Computed values

## Sc2O2S in P63/mmc, neutral point defect S(i), calculated in a cell of 30 atoms
r²SCAN results
maximum host-atom displacement Δr_max: 0.984 Å